r²SCAN+rVV10 run on C13H11CuNO4 (space group Cc, #9) finished: effective density of valence states at 300 K = 9.1e+20 per cm³, distance to the next valence band of its spin = 0.00 eV, distance to the valence top of the other spin = 0.10 eV